DFT results

TASK on r2SCAN geometries gives 3C-SiC (F-43m) containing 1.8×10²¹ cm⁻³ of substitutional P_Si (3.7% of the Si sublattice) (neutral dopants on a regular lattice, r2SCAN cell of the dopant-free crystal, SOC off) (remark: the same calculation in HSE06 missed its lab check) a theoretical ΔEg on doping (host-like band edges) of -0.061 eV.

r2SCAN predicts that Bi-doped GaAs (F-43m, 3.4×10²⁰ cm⁻³, 1.56% of As sites substituted) (neutral dopants on a regular lattice, r2SCAN cell of the dopant-free crystal, SOC off) (remark: the same calculation in HSE06 missed its lab check) has a theoretical ΔEg on doping (host-like band edges) of -0.039 eV.

LAK on r2SCAN geometries predicts that the F-43m phase of SiGe with In-for-Si substitution at 6.25% of the Si positions (doping level 1.5×10²¹ cm⁻³) (ordered alloy, neutral dopants in a periodic supercell, undoped r2SCAN lattice parameters, without SOC) (remark: the same calculation in HSE06 missed its lab check) has a theoretical ΔEg on doping (host-like band edges) of -0.199 eV.

r2SCAN predicts that GaAs (F-43m) with C on 1.56% of the As sites (3.4×10²⁰ cm⁻³) (periodic array of neutral dopants, at the undoped r2SCAN lattice, no spin-orbit coupling) (remark: the same calculation in HSE06 missed its lab check) has a theoretical ΔEg on doping (host-like band edges) of -0.081 eV.

r2SCAN gives ZnO:Y (P63mc, [Y] = 1.2×10²¹ cm⁻³, 2.78% of Zn sites) (neutral dopants on a regular lattice, r2SCAN cell of the dopant-free crystal, SOC off) (remark: the same calculation in HSE06 missed its lab check) a theoretical ΔEg on doping (host-like band edges) of 0.035 eV.

r2SCAN predicts that Sb-substituted Si₃Ge (P-4m2, 2.08% of Si atoms replaced, dopant density 7.5×10²⁰ cm⁻³) (ordered alloy, periodic array of neutral dopants, site beside 2 Si and 2 Ge, at the undoped r2SCAN lattice, site symmetry mm2, no spin-orbit coupling) (remark: the same calculation in HSE06 missed its lab check; another form is close in energy, and other methods may prefer it) has a theoretical ΔEg on doping (host-like band edges) of -0.009 eV.

r2SCAN gives N-doped Si (Fd-3m, 3.9×10²⁰ cm⁻³, 0.781 at.% substitutional N) (ordered doping, neutral 3m-symmetry centers, lattice parameters constrained to undoped r2SCAN values, excluding spin-orbit coupling) (remark: not checked against measurements; another form is close in energy, and other methods may prefer it; other states lie between the host-like edges) a theoretical ΔEg on doping (host-like band edges) of -0.027 eV.

r2SCAN on r2SCAN+rVV10 geometries gives MoS₂ (2H polytype, P63/mmc) containing 3.7×10²⁰ As atoms per cm³ on 1% of its S lattice sites (layered bulk, neutral dopants in a periodic supercell, undoped r2SCAN+rVV10 lattice parameters, without SOC) (remark: the same calculation in HSE06 missed its lab check) a theoretical ΔEg on doping (host-like band edges) of -0.029 eV.

HSE06 on r2SCAN geometries gives 3C-SiC (F-43m) with Sb on 3.12% of the Si sites (1.5×10²¹ cm⁻³) (periodic array of neutral dopants, at the undoped r2SCAN lattice, no spin-orbit coupling) (remark: this method missed its lab check) a theoretical ΔEg on doping (host-like band edges) of -0.060 eV.

LAK on r2SCAN geometries predicts that ZnO:Se (P63mc, [Se] = 1.2×10²¹ cm⁻³, 2.78% of O sites) (neutral dopants on a regular lattice, r2SCAN cell of the dopant-free crystal, SOC off) (remark: the same calculation in HSE06 missed its lab check) has a theoretical ΔEg on doping (host-like band edges) of -0.119 eV.

LAK on r2SCAN geometries gives InP (F-43m) with Sn on 1.56% of the In sites (3.1×10²⁰ cm⁻³) (periodic array of neutral dopants, at the undoped r2SCAN+rVV10 lattice, no spin-orbit coupling) (remark: the same calculation in HSE06 missed its lab check) a theoretical ΔEg on doping (host-like band edges) of -0.058 eV.

HSE06 on r2SCAN geometries predicts that P63mc 4H-SiC with 2.78% Bi occupancy of the Si sublattice (1.3×10²¹ cm⁻³) (periodic supercell, dopant charge state q = 0, k site next to 4 C, undoped r2SCAN cell parameters, site point group 3m, SOC not included) (remark: not checked against measurements; another form is close in energy, and other methods may prefer it; its carriers are neither clearly free nor bound) has a theoretical ΔEg on doping (host-like band edges) of -0.151 eV.

TASK on r2SCAN geometries gives GaN (space group P6_3mc) doped with 6.1×10²⁰ cm⁻³ of Mg replacing 1.39% of the Ga atoms (neutral dopants on a regular lattice, r2SCAN cell of the dopant-free crystal, SOC off) (remark: the same calculation in HSE06 missed its lab check) a theoretical ΔEg on doping (host-like band edges) of 0.008 eV.

HSE06 on r2SCAN geometries gives heavily H-doped In₂O₃ (Ia-3) with 2.08% substitution on the O sublattice (9.5×10²⁰ cm⁻³) (neutral dopants on a regular lattice, r2SCAN cell of the dopant-free crystal, SOC off) (remark: this method missed its lab check) a theoretical ΔEg on doping (host-like band edges) of 0.140 eV.

TASK on r2SCAN geometries predicts that ZnO (P63mc) with Se on 1.39% of the O sites (5.9×10²⁰ cm⁻³) (periodic array of neutral dopants, at the undoped r2SCAN lattice, no spin-orbit coupling) (remark: the same calculation in HSE06 missed its lab check) has a theoretical ΔEg on doping (host-like band edges) of 0.006 eV.

LAK on r2SCAN geometries gives Si-doped GaAs (F-43m, 8.1×10²⁰ cm⁻³, 3.7% of Ga sites substituted) (neutral dopants on a regular lattice, r2SCAN cell of the dopant-free crystal, SOC off) (remark: the same calculation in HSE06 missed its lab check) a theoretical ΔEg on doping (host-like band edges) of -0.127 eV.

HSE06 on r2SCAN geometries gives P-doped SiGe (F-43m, 3.7×10²⁰ cm⁻³, 1.56% of Si sites substituted) (ordered alloy, neutral dopants in a periodic supercell, undoped r2SCAN lattice parameters, without SOC) (remark: this method missed its lab check) a theoretical ΔEg on doping (host-like band edges) of -0.019 eV.

LAK on r2SCAN geometries predicts that InAs (F-43m) with Y on 6.25% of the In sites (1.1×10²¹ cm⁻³) (periodic array of neutral dopants, at the undoped r2SCAN+rVV10 lattice, no spin-orbit coupling) (remark: the same calculation in HSE06 missed its lab check) has a theoretical ΔEg on doping (host-like band edges) of 0.312 eV.

r2SCAN on r2SCAN+rVV10 geometries predicts that 2H-WS2 (P63/mmc) with As on 1% of the S sites (3.7×10²⁰ cm⁻³) (bulk layered crystal, periodic array of neutral dopants, at the undoped r2SCAN+rVV10 lattice, no spin-orbit coupling) (remark: the same calculation in HSE06 missed its lab check) has a theoretical ΔEg on doping (host-like band edges) of -0.029 eV.

TASK on r2SCAN geometries predicts that R3m InGaZnO₄ with Al substituted for 4% of the In atoms (4.9×10²⁰ cm⁻³) (non-SOC calculation, crystal with distinct Ga and Zn layers, ordered array of charge-neutral dopants, undoped lattice constants from r2SCAN) (remark: the same calculation in HSE06 missed its lab check) has a theoretical ΔEg on doping (host-like band edges) of 0.006 eV.

TASK on r2SCAN geometries gives InP (F-43m) with Si on 3.12% of the P sites (6.1×10²⁰ cm⁻³) (periodic array of neutral dopants, at the undoped r2SCAN+rVV10 lattice, no spin-orbit coupling) (remark: the same calculation in HSE06 missed its lab check) a theoretical ΔEg on doping (host-like band edges) of -0.074 eV.

LAK on r2SCAN geometries gives 4H-SiC (P63mc) with Ge on 0.781% of the Si sites (3.8×10²⁰ cm⁻³) (periodic array of neutral dopants, site beside 4 C (hexagonal), at the undoped r2SCAN lattice, site symmetry 3m, no spin-orbit coupling) (remark: the same calculation in HSE06 missed its lab check; another form is close in energy, and other methods may prefer it) a theoretical ΔEg on doping (host-like band edges) of 0.003 eV.

HSE06 on r2SCAN geometries predicts that 3C-SiC (F-43m) containing 1.5×10²¹ cm⁻³ of substitutional Sn_Si (3.12% of the Si sublattice) (neutral dopants on a regular lattice, r2SCAN cell of the dopant-free crystal, SOC off) (remark: this method missed its lab check) has a theoretical ΔEg on doping (host-like band edges) of -0.005 eV.

TASK on r2SCAN+rVV10 geometries predicts that MoSe₂ (2H polytype, P63/mmc) containing 3.2×10²⁰ As atoms per cm³ on 1% of its Se lattice sites (layered bulk, neutral dopants in a periodic supercell, undoped r2SCAN+rVV10 lattice parameters, without SOC) (remark: the same calculation in HSE06 missed its lab check) has a theoretical ΔEg on doping (host-like band edges) of -0.033 eV.